DFT results

With r2SCAN+rVV10, we obtain for the reaction MoOCl4 → MoOCl3* + Cl* on bare cobalt(0001) (simulation cell cross-section 0.84 nm²) (remark: this method missed its lab check on barriers; a lower path may exist; its electronic state is in doubt; the adsorbed molecule has a nearly broken bond) an activation barrier relative to the adsorbed state of 0.35 eV.
Calculations on a neutral Bi atom on Si's site in hydrogen-terminated Si(001)-2×1 surface (slab area 2.36 nm² per cell) with RPBE//r2SCAN+rVV10 (remark: r2SCAN+rVV10 missed its lab check; the dopant has lost some of that site's bonds) yield a segregation energy from the ninth atomic layer to the top atomic layer (negative if favourable) of -0.27 eV.
With r²SCAN, we obtain for an O atom (bonded to 1 In, 1 Ga and 2 Zn at 1.88 to 2.34 Å) in amorphous oxide with a metal composition of In:Ga:Zn = 4:2:3 (defect-free, melt-quenched sample 3) (remark: such values missed their lab check; a learned potential made the glass) a nuclear quadrupole coupling constant C_Q of ¹⁷O of -1.30 MHz and an EFG asymmetry parameter η of 0.80.
Calculations on the model's 3 W atoms bonded to seven W and three O in the electrode in a stack of W(001)/Hf0.5Zr0.5O2 (orthorhombic)/W(001) + 6.0 O/nm² with PBEsol on r2SCAN geometries (remark: atoms' shifts narrowly missed their lab check; one small model of the interface; the stack has a lower, rebuilt form) yield an avg. W 4f ΔBE (initial state, vs. electrode-interior avg.) of 0.85 eV, a min. initial-state W 4f BE shift vs. the mean BE inside the electrode of 0.70 eV and a maximum initial-state ΔEB(W 4f) relative to the mean EB inside the electrode of 1.04 eV.
Calculations on the reaction Al(iBu)3 → C12H26Al* + H* (by C-H scission; Al(iBu)3 = triisobutylaluminium) on bare molybdenum(110) (10 Pa gas pressure, 1.54 nm² cell) with transition-state theory on optB88-vdW//r2SCAN+rVV10 (remark: r2SCAN+rVV10 missed its lab check on sticking probabilities; a lower path may exist; with estimated vibrations) yield an activation energy for reaction out of the adsorbed state from the Arrhenius equation at 250 °C of 0.46 eV, a base-10 logarithm of the unimolecular rate constant from the adsorbed state in s⁻¹ at 250 °C of 8.8, a log10(k_−1/s⁻¹) for the reverse step at 250 °C of 4.7 and a decadic logarithm of the reaction probability per incident molecule at 250 °C of 0.0.
Calculations on an O atom (bonded to 4 Zn; 3.47 Å from the defect) at an O vacancy (charge 0; the missing O was bonded to 4 Zn; nearest metals Zn at 1.5 Å, Zn at 1.8 Å, Zn at 1.9 Å, Zn at 3.2 Å and Zn at 3.3 Å) in amorphous oxide with a metal composition of In:Ga:Zn = 1:1:4 with r²SCAN (remark: not checked against measurements; a learned potential made the glass; with the core hole its sign may differ) yield an initial-state ΔBE(O 1s) vs. the O mean in the defect-free film of 0.04 eV and an initial-state contribution to the O 1s binding energy shift, referenced to the same atom with no defect present of -0.06 eV.
Calculations on interstitial B in α-GeTe [R3m] with r2SCAN+rVV10 (remark: this charge state isn't settled) yield a QTAIM charge of the B atom with the defect in the +3 charge state of -0.06 e, a QTAIM charge of the B atom with the defect in the 0 charge state of -0.37 e, a QTAIM charge of the B atom with the defect in the -2 charge state of -0.50 e and a QTAIM charge of the B atom with the defect in the -3 charge state of -0.55 e.
Calculations on the reaction [C2H2N3]* + HfCl4 → Cl* + [C2H2N3]HfCl3 at a full inhibitor layer of 1,2,4-triazole (bound by triazole + NH2* → C2H2N3* + NH3; 3.4 per nm²), less one molecule per cell, on amorphous Si3N4 with 4.3 NH2 and 4.3 NH per nm² (1.16 nm² cell) with rev-vdW-DF2//r2SCAN+rVV10 (remark: not checked against measurements; its edge-sharing tetrahedra may be unusually reactive; one patch of a glass that a learned potential made; the slab has a lower form) yield a final-state energy with products adsorbed, relative to reactants at infinite separation of -0.53 eV and a reaction energy to the fully separated products, referenced to the separated reactants of 0.15 eV.